Calculated properties

## V5MnFe4 (space group P4/mmm)
rVV10 results
lowest optical phonon frequency at Γ (imaginary shown as negative): 74.49 1/cm

## Cd2Pb (space group Fm-3m), on the lattice of Mg2Pb
r²SCAN results
lowest optical phonon frequency at Γ (imaginary shown as negative): 93.49 1/cm

## CoPd2Ni4 (space group R3m)
MACE-MPA-0 (machine-learned potential) results
lowest optical phonon frequency at Γ (imaginary shown as negative): 57.11 1/cm

## BiGa2AlN4 (space group I-4)
GGA-PBEsol results
lowest optical phonon frequency at Γ (imaginary shown as negative): 136.2 1/cm

## Ru7Ir (space group P-6m2)
MACE-MPA-0 (machine-learned potential) results
lowest optical phonon frequency at Γ (imaginary shown as negative): 66.05 1/cm

## Pd2BiTe3 (space group P-3m1)
PET-OMat-S (machine-learned potential) results
lowest optical phonon frequency at Γ (imaginary shown as negative): 51.68 1/cm

## V5ZnC2 (space group Immm)
PET-OMat-S (machine-learned potential) results
lowest optical phonon frequency at Γ (imaginary shown as negative): 136.2 1/cm

## Nb6GaBi (space group Pm-3)
N12 results
lowest optical phonon frequency at Γ (imaginary shown as negative): 87.02 1/cm

## Mg3BN3 (space group P4/mmm)
WC results
lowest optical phonon frequency at Γ (imaginary shown as negative): 146.2 1/cm

## LiCd2GaTe4 (space group I-4)
LDA results
lowest optical phonon frequency at Γ (imaginary shown as negative): 37.74 1/cm

## ZnInAsS (space group R3m)
GGA-PBEsol results
lowest optical phonon frequency at Γ (imaginary shown as negative): 50.27 1/cm

## Hf3Ir2PdGaAl2 (space group Amm2)
PET-MAD-S 1.6 (machine-learned potential) results
lowest optical phonon frequency at Γ (imaginary shown as negative): 104.0 1/cm

## PdGa6 (space group P4/mmm)
SevenNet-l3i5 (machine-learned potential) results
remark: doubtful: it relaxed to a cell whose proportions differ from the given one's by over 8%
lowest optical phonon frequency at Γ (imaginary shown as negative): -45.68 1/cm

## α-NbO2
MACE-MPA-0 (machine-learned potential) results
lowest optical phonon frequency at Γ (imaginary shown as negative): 68.05 1/cm

## CsRbSn2O3 (space group R-3m)
LDA results
lowest optical phonon frequency at Γ (imaginary shown as negative): -42.61 1/cm

## ZrV2C2 (space group Immm)
HSE results
lowest optical phonon frequency at Γ (imaginary shown as negative): 190.0 1/cm

## Ta4TiAl3 (space group Fmmm)
SevenNet-l3i5 (machine-learned potential) results
lowest optical phonon frequency at Γ (imaginary shown as negative): 47.75 1/cm

## Hf2RuGe2 (space group P4/mbm)
PET-OMat-S (machine-learned potential) results
lowest optical phonon frequency at Γ (imaginary shown as negative): 50.10 1/cm

## Nb8Ni3Pd (space group C2/m)
MACE-MPA-0 (machine-learned potential) results
lowest optical phonon frequency at Γ (imaginary shown as negative): 75.79 1/cm

## ScRhGaAl4 (space group P4/mmm)
HSE results
lowest optical phonon frequency at Γ (imaginary shown as negative): 132.8 1/cm

## Fe2RhCo2NiGa2 (space group P-4m2)
r²SCAN results
lowest optical phonon frequency at Γ (imaginary shown as negative): 116.4 1/cm

## La4PTe2S (space group P2/m)
MACE-MPA-0 (machine-learned potential) results
lowest optical phonon frequency at Γ (imaginary shown as negative): 62.48 1/cm

## Ba3LaAu4 (space group P4/mmm)
PET-OMat-S (machine-learned potential) results
lowest optical phonon frequency at Γ (imaginary shown as negative): 17.83 1/cm

## Mn4FeAl5 (space group P4/mmm)
PET-OMat-S (machine-learned potential) results
remark: doubtful: it relaxed to a cell whose proportions differ from the given one's by over 8%
lowest optical phonon frequency at Γ (imaginary shown as negative): 89.07 1/cm